Formula	Symmetry	Theory	Remark	top zone-centre optical mode [cm⁻¹]
Al2Ge2O7	C2/c, No. 15	DFT-r2SCAN	without LO-TO splitting	981
NaP2	C2/m, No. 12	DFT-r2SCAN	without LO-TO splitting	501
PbSb2O6-type SrSb2O6	P-31m	DFT-r2SCAN	without LO-TO splitting	665
K2Li3FeO4	P2_1/c, No. 14	r²SCAN+U	without LO-TO splitting	682